First-principles data

RPBE on r²SCAN geometries run on Hf (space group P6₃/mmc, hexagonal), Al in solid solution (remark: the same calculation in r2SCAN missed its lab check on differences between solutes) finished: equilibrium activation energy for diffusion by the vacancy mechanism, relative to its most stable site = 3.24 eV
optB86b-vdW on r²SCAN geometries run on Ir (space group Fm-3m, cubic), Si in solid solution (remark: the same calculation in r2SCAN missed its lab check on differences between solutes) finished: equilibrium activation energy for diffusion by the vacancy mechanism, relative to its most stable site = 3.26 eV